Calculated properties

HgCoC4N4Se4 in I-4 by DFT (LDA) (remark: doubtful: it includes the strain energy of another functional's geometry) => formation energy from the elements 0.35 eV atom⁻¹